DFT results

r²SCAN+rVV10 predicts that tetragonal Sr8AuSb5 (I-4) has an energy of formation of -1.2 eV per atom.
DFT (r2SCAN) predicts that Y2Rh4In3 (Cmce) has a colour CIELAB (L*) of 79, a colour CIELAB (a*) of -1, a colour CIELAB (b*) of 5 and a colour CIELAB (C*) of 5.
r²SCAN+U gives orthorhombic Ba2Pb2YCu3O8 (P2221) a largest spin moment within a sphere of 0.59 μB, a mean spin splitting in the top 1 eV of filled states of 0.003 eV, a mean spin splitting in the bottom 1 eV of empty states of 0.00 eV and a best other order less best altermagnet of 0.0 meV per magnetic atom.
r²SCAN+rVV10 shifted to the HSE06 gap gives monoclinic C12H12BrNO5 (P21) a refractive index at long wavelengths of 1.81, an electronic permittivity of 3.29, a refractive index at 589 nm of 1.92, a birefringence at long wavelengths of 0.348, a birefringence at 589 nm of 0.515 and a Abbe number of 7.5.
DFT (r2SCAN) gives orthorhombic La2CoIr (Amm2) a plasma frequency of 2.20 eV, a rms Fermi velocity of 2.54 ×10⁵ m/s, a resistivity times mean free path of 28.2 ×10⁻¹⁶ Ω m², a lowest plasma frequency of 1.93 eV, a highest plasma frequency of 2.33 eV and a resistivity times mean free path along best axis of 25.0 ×10⁻¹⁶ Ω m².
DFT (r2SCAN) predicts that orthorhombic SrYGa3 (Cmcm) has a field gradient Vzz (Sr) of -0.61 ×10²¹ V/m², a field gradient's asymmetry (Sr) of 0.44, a quadrupole coupling size (Sr) of 4.46 MHz, a highest NQR line (Sr) of 0.732 MHz, a field gradient Vzz (Y) of -1.74 ×10²¹ V/m² and a field gradient's asymmetry (Y) of 0.62.
DFT (r2SCAN) predicts that Sc4Ni2RhIn (R-3m) has an absorption of a small sphere in water (400 to 700 nm) of 18 μm²/μm³ and an absorption of a small sphere in water (700 to 1350 nm) of 8.7 μm²/μm³.
DFT (r2SCAN) gives Ba3RuN3 (P63/m) a mean Bader charge (Ba) of 1.25 e, a mean Bader charge (Ru) of 0.66 e and a mean Bader charge (N) of -1.42 e.